Simulation summary

MgHgZn2S4 [I-42m, no. 121], lithium-on-zinc substitution (Li_Zn) / HSE06 (remark: further charges may be stable) / transition level above valence band (+1/-1) 0.40 eV / transition level below conduction band (+1/-1) 2.28 eV
Ca3Ge2P4(100) slab [P21/c, no. 14], terminated by Ca (out of CaGe) over half a plane of P, Ge, 2 Ca, Ge (out of CaGe) and P, from the bulk band edges / r2SCAN / ionization energy 2.01 eV